Within r²SCAN, breithauptite (nickel monoantimonide) in P63/mmc, hexagonal is found to have a density of states within about 0.2 eV of the Fermi level of 0.451 states/eV per atom and a mean Fermi velocity of 6.614 10⁵ m/s.
RuCuZn4 in P6/mmm, hexagonal was studied in PBE, where its density of states within about 0.2 eV of the Fermi level equals 0.429 states/eV per atom.
epsilon-NbN in P63/mmc was studied in RPBE, where its density of states within about 0.2 eV of the Fermi level equals 0.642 states/eV per atom.
TaNbCN in Pm, monoclinic was studied in PW91, where its density of states within about 0.2 eV of the Fermi level equals 0.555 states/eV per atom.
SnSi2CGe2 in Imm2, orthorhombic (+1.6% uniaxial strain parallel to [010]) was studied in PBE, where its density of states within about 0.2 eV of the Fermi level equals 0.014 states/eV per atom, its energy relative to the unstrained cell equals 2.496 meV/atom and its uniaxial stress, positive in tension equals 2.508 GPa.
Within RPBE, AuSbS2 in R-3m, rhombohedral is found to have a density of states within about 0.2 eV of the Fermi level of 0.283 states/eV per atom and a mean Fermi velocity of 6.949 10⁵ m/s.
Within PBE, HfSnTe4 in P3m1 is found to have a density of states within about 0.2 eV of the Fermi level of 0.363 states/eV per atom.
Within PBE, ZrGeSb in P4/nmm, tetragonal is found to have a density of states within about 0.2 eV of the Fermi level of 0.364 states/eV per atom.
Within WC, Ge5As3 in P4/mmm, tetragonal (P4/mmm configuration, 58% heteroatomic pairs) (remark: doubtful) is found to have a density of states within about 0.2 eV of the Fermi level of 0.502 states/eV per atom.
Within r²SCAN, TiCrP in P-62m, hexagonal (under 20 GPa) is found to have a density of states within about 0.2 eV of the Fermi level of 0.436 states/eV per atom.
Within PBE, ZnPbBi2 in P4/mmm, tetragonal is found to have a density of states within about 0.2 eV of the Fermi level of 0.504 states/eV per atom and a mean Fermi velocity of 10.03 10⁵ m/s.
HfTaNbN3 in Imm2, orthorhombic (uniaxial strain ∥ [001]: +3.6%, transverse dimensions constant) was studied in PBE, where its density of states within about 0.2 eV of the Fermi level equals 0.288 states/eV per atom, its energy relative to the unstrained cell equals 16.53 meV/atom and its uniaxial stress, positive in tension equals 12.83 GPa.
Ag3AuCu2Sn2 in Pm was studied in revPBE, where its density of states within about 0.2 eV of the Fermi level equals 0.265 states/eV per atom.
Within PBE+SOC, fcc platinum is found to have a density of states within about 0.2 eV of the Fermi level of 1.578 states/eV per atom and a mean Fermi velocity of 4.075 10⁵ m/s.
Ag2CdPb in Fm-3m, cubic was studied in PBE, where its density of states within about 0.2 eV of the Fermi level equals 0.320 states/eV per atom, its mean Fermi velocity equals 11.86 10⁵ m/s, its elastic constant C11 equals 56.10 GPa, its elastic constant C12 equals 57.08 GPa and its elastic constant C44 equals 2.57 GPa.
Within LDA, In4Se3S in Pm-3m, cubic (uniaxial strain ∥ [111]: +3%, transverse dimensions constant) is found to have a density of states within about 0.2 eV of the Fermi level of 0.517 states/eV per atom and a uniaxial stress, positive in tension of 2.392 GPa.
Within PBEsol, α-titanium (+0.75% uniaxial strain parallel to [0001]) is found to have a density of states within about 0.2 eV of the Fermi level of 1.073 states/eV per atom, a mean Fermi velocity of 2.735 10⁵ m/s, an energy relative to the unstrained cell of 0.398 meV/atom and a uniaxial stress, positive in tension of 1.079 GPa.
Within PBEsol, 4H-gold in P63/mmc, hexagonal (initial space group P63/mmc) is found to have a density of states within about 0.2 eV of the Fermi level of 0.292 states/eV per atom, a mean Fermi velocity of 13.03 10⁵ m/s and an energy relative to the fcc structure of 1.21 meV/atom.
HgGe4S5 in I4/mmm (on the lattice of PbGe4S5) was studied in PBEsol, where its density of states within about 0.2 eV of the Fermi level equals 0.162 states/eV per atom.
Within r²SCAN, MnP-type platinum monosilicide (under biaxial strain of -2.4% in the (001) plane) (remark: doubtful: the k-mesh, or the interpolation on it, may be too coarse) is found to have a density of states within about 0.2 eV of the Fermi level of 0.216 states/eV per atom.
Within LDA, hexagonal close-packed elemental tantalum is found to have a density of states within about 0.2 eV of the Fermi level of 1.351 states/eV per atom.
Within PBE+D3(BJ), MoReS2Se2 in P-6m2, hexagonal (+1.5% uniaxial strain parallel to [11-20]) is found to have a density of states within about 0.2 eV of the Fermi level of 0.423 states/eV per atom, an energy relative to the unstrained cell of 2.011 meV/atom and a uniaxial stress, positive in tension of 2.367 GPa.
WMoN2 in P3m1, trigonal (+1.5% uniaxial strain parallel to [0001]) was studied in PBEsol, where its density of states within about 0.2 eV of the Fermi level equals 0.653 states/eV per atom, its energy relative to the unstrained cell equals 3.767 meV/atom and its uniaxial stress, positive in tension equals 7.134 GPa.
TaVWN3 in Amm2, orthorhombic was studied in r²SCAN, where its density of states within about 0.2 eV of the Fermi level equals 0.414 states/eV per atom.